First-principles data

With PET-MAD, by classical dynamics, we obtain for Na₄SnO₃ (#9) (element: Na, temperature: 600, vacancies: 2) an Arrhenius barrier E_act for Na diffusion at a vacancy fraction of 2% on Na sites, by MD with a universal ML force field of 0.14 eV.
With r2SCAN+rVV10, we obtain for the (0001) surface of AgTi2NbS6 (R-3) a surface formation energy of 0.48 J m⁻².
With r²SCAN, we obtain for Ti₂WAl₂C₄ (#187) a total magnetic moment per atom of 0.00 Bohr magnetons per atom.
With r²SCAN, we obtain for the (101) surface of AcGaGe (Imma) a workfunction of 2.22 eV.